According to HSE06+rVV10 on r²SCAN+rVV10 geometries, one Ni atom on a free-standing octahedral (1T) ZrS2 monolayer missing one S atom from the upper face and a nearest S atom from the lower face (where it lands, in a periodic sheet of 46 atoms) (remark: the spin state depends on the k-mesh) has a highest occupied level relative to vacuum on the atom side of -5.30 eV and an E_LUMO − E_vac (atom side) of -4.99 eV.
According to ωB97M-V//ωB97X-D3(BJ), gaseous SnH3(NHtBu) (name: (tert-butylamido)trihydridotin) (remark: the ion is at best metastable) has a Sn 5p AO contribution to the excess-electron MO (optimized anion) of 39 %, a N 2p AO contribution to the excess-electron MO (optimized anion) of 20 %, a Sn 5s AO contribution to the excess-electron MO (optimized anion) of 16 %, a H 1s AO contribution to the excess-electron MO (optimized anion) of 16 %, a fraction of the relaxed anion's excess-electron orbital outside the occupied free-atom shells of 5 % and a root-mean-square radius of the excess electron's orbital at the optimized anion geometry of 2.3 angstrom.
At the HSE06 on r²SCAN geometries level, a Zn atom (neighbours O at 1.91, 1.97, 2.04 and 2.12 Å; nearest metal Ga at 3.00 Å; 7.98 Å from the defect) at an O vacancy holding one H (charge 0; as H on metal; the missing O was bonded to 3 In and 1 Zn; nearest metals In at 2.1 Å, Zn at 2.3 Å, In at 2.5 Å, In at 2.8 Å and Ga at 3.0 Å) in glassy InGaZnO4 (remark: a learned potential made the glass; this form is never the stable one in HSE06) shows a s-channel spin population in the atom's projector augmented-wave sphere of 0.005 electrons, a p-electron spin moment of the atom within its PAW sphere of 0.004 electrons and a d-orbital spin population in the atom's PAW sphere of 0.001 electrons.
According to harmonic transition-state theory on r²SCAN+rVV10//rev-vdW-DF2, the reaction HCOOH* → HCO* + OH* on Mo(110) precovered with 5.3 Br per nm² (1.12 nm² cell) (remark: the same calculation in rev-vdW-DF2 missed its lab check on clean surfaces' barriers; the layer rearranges into a higher form than its reference, and a lower one may exist; any barrier to entering the layer is left out) has a log10 of the reactive sticking coefficient at 300 °C, neglecting site blocking by the layer of 0.0.
At the rev-vdW-DF2//r²SCAN+rVV10 level, the reaction Mo(CO)6 → Mo(CO)5* + CO on amorphous MoO3 with 4.1 OH per nm² (a model of molybdenum's native oxide) (1.46 nm² cell) (remark: not checked against measurements; one patch of a glass that a learned potential made) shows an energy of the separated products relative to the separated reactants of 0.36 eV.
According to harmonic transition-state theory on rev-vdW-DF2, the reaction Al(CH2CHCH2)(C2H5)* → Al(C2H5)* + CH2CHCH2* on Al/Co-terminated CoAl(110) (remark: this method missed its lab check on barriers) has a log10 of the forward rate constant in s⁻¹ at 200 °C of 11.3, a log10 of the forward rate constant in s⁻¹ at 300 °C of 11.6, a log10 of the forward rate constant in s⁻¹ at 400 °C of 11.8 and a log10 of the reverse rate coefficient in s⁻¹ per surface site at 300 °C, for unit coverages of the reacting species of 8.7.
At the ωB97X-D3(BJ) level, gaseous Si(OMe)3(OEt)⁺ (doublet, cation of: ethoxytrimethoxysilane) shows a min. Si-O distance (centre to ligand) of 1.588 angstrom, a longest Si–O distance from the central atom to a ligand of 1.775 angstrom, a smallest angle between two Si–O bonds at the same Si atom of 100 deg and a maximum bond angle θ(O-Si-O) of 119 deg.
At the r²SCAN-D4//PBE0-D3(BJ) level, the gas-phase reaction Al(C2H5)2I → Al(C2H5)(CH2)I + CH3 (remark: not checked against measurements) shows a heat of reaction, ΔH, at 298 K of 312.7 kJ/mol.
At the transition-state theory on rev-vdW-DF2//r²SCAN+rVV10 level, (cyclopentadienyl)tris(dimethylamido)hafnium adsorbed on a full inhibitor layer of 3-hexyne (bound by hexyne → C6H9* + ½ H2; 2.7 per nm²) on clean (111) surface of copper (1.48 nm² cell, gas at 10 Pa) (remark: not checked against measurements; the inhibitors move aside, over an unknown barrier; with estimated vibrations) shows a log10 θ_mol,eq (fractional, non-reactive) at 250 °C of -9.2.
According to transition-state theory on r²SCAN+rVV10, the reaction B-O + NH3 → B-NH2 + H-O of one molecule with one B-O bond in borosilicate glass with an atomic ratio B:Si = 4:15 (modeled as Si30B8O72) (at one 1.36 Å bond picked as typical, with the attacked B bonded to 3 O, and the leaving O to 1 B and 1 Si at an angle of 145° to the bond) (remark: not checked against measurements; the glass is a bond-switching model; other bonds change too; no tunnelling or back reaction) has a log10 of the rate in s⁻¹, normalized per bond, at the equilibrium gas loading for 1 bar and 400 °C of -1.2 and a log10 of the rate in s⁻¹, normalized per bond, at the equilibrium gas loading for 1 bar and 900 °C of 1.5.
At the DFT (LDA) level, monoclinic (P21/c) HfO2 with Cd on 6.25% of the cation sites and compensating vacancies on 3.12% of the O sites (stress-free, one quasi-random Hf30Cd2O62 cell) (remark: not checked against measurements) shows a smallest pseudocubic lattice constant of 5.072 angstrom, a bpc (apc ≤ bpc ≤ cpc) of 5.123 angstrom and a length of the longest pseudocubic cell edge of 5.244 angstrom.
According to ωB97M-V//r²SCAN+rVV10, the reaction NH2* + Hthd → thd* + NH3 (Hthd = 2,2,6,6-tetramethyl-3,5-heptanedione (enol)) on amorphous Si3N4 with 4.3 NH2 and 4.3 NH per 100 Å² of surface (2.33 nm² cell) (remark: r2SCAN+rVV10 missed its lab check on barriers; a higher saddle may lie on the way; its edge-sharing tetrahedra may be unusually reactive; one patch of a glass that a learned potential made; the slab has a lower form) has a surface reaction barrier starting from the adsorbed state of 1.15 eV and an ETS − E(separated reactants) of 0.16 eV.
According to PBEsol ΔSCF on r²SCAN+rVV10 geometries, a Cl atom (bonded to Zr, and to Al of the surface) of intact adsorbed ZrCl4 on amorphous Al2O3 with 7.2 OH per nm² (coverage 0.90 per nm²) (remark: its lab check passed, but had no case like this; one small patch, and a learned potential made the glass; the surface is metastable, as it has a lower form; a bond of the surface opens) has a Cl 2p3/2 core-electron binding energy (CEBE) from the adsorbate-free substrate's vacuum level on a scale anchored to one measured line of 203.65 eV.
At the optB88-vdW//r²SCAN+rVV10 level, H2O adsorbed on a full inhibitor layer of ethanol (bound by EtOH + OH* → C2H5O* + H2O; 4.1 per nm²) on amorphous TiO2 with 4.1 OH/nm² (1.46 nm² cell) (remark: r2SCAN+rVV10 missed its lab check on layers' densities and losses; one patch of a glass that a learned potential made) shows an E_ads of the molecule (negative = bound) of -0.78 eV.
At the ωB97M-V//r²SCAN+rVV10 level, the etch step (*Si)2(*SiH)SiH + HF(g) + NH3(g) → (*Si)2(*SiH)SiF + H2(g) + NH3(g) (HF replacing H, with NH3 as the proton's relay) on Si(100) 2×1 with both atoms of every dimer bearing one H (1.18 nm² cell) (remark: not checked against measurements) shows an E_coads of both molecules before reaction (negative if bound) of -0.88 eV, a net reaction energy including product desorption, relative to the separated reactants of -0.94 eV, a ΔE from separated reactants to adsorbed products, prior to desorption of -1.40 eV and an energy required to desorb both product molecules into the gas phase of 0.46 eV.
At the ωB97M-V//ωB97X-D3(BJ) level, gaseous SiF3(OSiH3) (name: trifluoro(siloxy)silane) (remark: not checked against measurements; the ion is at best metastable) shows an electron affinity (adiabatic) of -0.54 eV and a VDE of the anion of 2.01 eV.
According to rev-vdW-DF2//r²SCAN+rVV10, the reaction H2(g) → H* + H* (dissociative adsorption) at two atoms of one trimer (bare As and bare As) on bare GaAs(111)B surface in its (2×2) phase (1.66 nm² cell) (remark: r2SCAN+rVV10 missed its lab check on barriers) has a barrier height referenced to the adsorbed state of 1.93 eV, a saddle-point energy relative to the separated reactants of 1.87 eV and an activation energy of the reverse reaction of 1.60 eV.
According to r²SCAN+rVV10, the removal of one surface atom as PdCl2(g) on initially bare Pd(110), after adsorbing 14.0 Cl per nm² (0.86 nm² cell) (remark: not checked against measurements; a rebuilt layer, which a real surface needn't reach; an upper bound; its electronic state is in doubt; r2SCAN+rVV10's magnetism here may be an artefact) has an E_removal (easiest site found, any ligands from the surface) of 3.96 eV.
At the DFT (r2SCAN) level, an O atom (bonded to 1 In, 1 Ga and 2 Zn; to 1 In, 1 Ga and 1 Zn without the defect; 3.23 Å from the defect) at an O vacancy holding one H (charge -1; as H on metal; the missing O was bonded to 1 In, 1 Ga and 1 Zn; nearest metals Zn at 1.9 Å, In at 2.2 Å, Ga at 2.4 Å, Ga at 3.0 Å and Ga at 3.4 Å) in amorphous In-Ga-Zn oxide (In:Ga:Zn = 2:1:1) (remark: such values missed their lab check; a learned potential made the glass; metals trap two of the electrons, and in HSE06 such forms are almost never as stable as charge +1; includes a lasting rearrangement of the glass) shows a ¹⁷O quadrupolar coupling constant C_Q of 3.84 MHz and an EFG tensor asymmetry of 0.34.
At the DFT-PBEsol level, Pbcn HfO2 (clamped to the polar phase's (011) plane at +2% biaxial strain, in its own lowest orientation) (remark: not checked against measurements) shows an energy referenced to the polar Pca21 film of 82.6 meV per formula unit.
According to ωB97M-V//ωB97X-D3(BJ), InCl2(OCH2CF3)⁺ → Cl⁺ + InCl(OCH2CF3) in the gas phase (remark: not checked against measurements) has an energy of dissociation at 0 K of 6.91 eV.
According to B2GP-PLYP-D3(BJ)//ωB97X-D3(BJ), the gas-phase dissociation GaMe2(CH2tBu) → GaMe(CH2tBu) + CH3 (remark: not checked against measurements) has a D_0 of 3.15 eV.
According to optB88-vdW//r²SCAN+rVV10, the reaction O-H* + hexyne → O-(hexyne·H)* (hexyne = 3-hexyne) on methylated amorphous SiO2 with 2.8 Si-CH3/nm² and 1.4 OH/nm² (model of SiOCH) (1.45 nm² cell) (remark: not checked against measurements; one patch of a glass that a learned potential made; the slab may have a lower form) has a final-state energy with products adsorbed, relative to reactants at infinite separation of -1.77 eV.
At the CCSD(T)//ωB97X-D3(BJ) level, gas-phase SiH3⁺ formation via e⁻ + Zr(SiH3)4 → Zr(SiH3)3 + SiH3⁺ + 2e⁻ (remark: not checked against measurements) shows a thermochemical threshold at 0 K of 10.47 eV.
According to HSE06 on r²SCAN geometries, O-site-doped ZnO (P63mc, [H]/([H]+[O]) = 6.25%, N_H = 2.6×10²¹ cm⁻³) (periodic array of neutral dopants, at the undoped r2SCAN lattice, site symmetry 3m, no spin-orbit coupling) (remark: not checked against measurements; another form is close in energy, and other methods may prefer it) has a doping-induced valence band edge shift (aligned at the host cores) of -0.067 eV, an unfolded weight at the valence band edge Ev of 79 %, a fraction of the valence band edge state on hydrogen of 0.0 %, a ΔEC on doping (host-core aligned) of 0.183 eV, a spectral weight retained by the conduction band edge of 91 % and an atom-projected weight of H at the conduction band edge EC of 4.2 %.
At the rev-vdW-DF2 level, (CH3)3CNH2 adsorbate on Mo3Si(110), Si-terminated (remark: this method missed its lab check on binding energies) shows an adsorption free energy in the harmonic approximation at 200 °C and 10 Pa of 0.13 eV, an adsorption free energy in the harmonic approximation at 300 °C and 10 Pa of 0.40 eV and an adsorption free energy in the harmonic approximation at 400 °C and 10 Pa of 0.67 eV.
According to CCSD(T)//PBE0-D3(BJ), the gas-phase reaction CH3C(CH3)C(CH3)CH3 → CH3C(CH3)CCH3 + CH3 (remark: not checked against measurements) has a heat of reaction, ΔH, at 298 K of 400.4 kJ/mol.
At the rev-vdW-DF2 level, the reaction CpH* → (Cp)* + H* on N/Ti-terminated TiN(100) (remark: not checked against measurements) shows a ΔrE for separately adsorbed species of -0.28 eV.
According to HSE06-D3(BJ)//r²SCAN+rVV10, the reaction N-H* + TiCl4 → N-TiCl3* + HCl (first ligand exchange) on AlN(10-10), with one NH2 on each top Al and one H on each top N (0.93 nm² cell) (remark: not checked against measurements) has a reactant adsorption energy (negative if bound) of -1.90 eV.
According to HSE06 on r²SCAN geometries, a Zn atom (bonded to 4 O; 2.43 Å from the defect) at interstitial H (charge -1; as a hydroxyl; nearest metals Zn at 2.2 Å, Zn at 2.4 Å, Zn at 2.4 Å, In at 2.6 Å and Zn at 2.7 Å) in indium zinc oxide (amorphous, 1 In per 3 Zn) (remark: such values missed their lab check; a learned potential made the glass; it may ionize in a larger cell; metals trap two of the electrons, and in HSE06 such forms are almost never as stable as charge +1; includes a lasting rearrangement of the glass; the sign means little, as η is near 1) has a zinc-67 quadrupolar coupling C_Q of -16.9 MHz.
At the rev-vdW-DF2 level, CH2C on the mixed aluminum/rhodium-terminated RhAl (110) surface shows a net Bader charge of the adsorbate of -0.88 e, a ΔΦ (after minus before adsorption) at one adsorbate per 1.01 nm² of -0.17 eV and a maximum harmonic vibrational wavenumber of the adsorbate of 3044 cm⁻¹.
According to r²SCAN+rVV10, a shorted FeCAP made of (111)-oriented Pca21 HfO2 and Ru(0001) electrodes (6 cation planes thick, hcp Ru strained to fit the film, abrupt single-domain model, polarization counted from cubic fluorite) (remark: not checked against measurements) has an out-of-plane electric field in the film (negative when opposite to the polarization) of 1.4 MV/cm.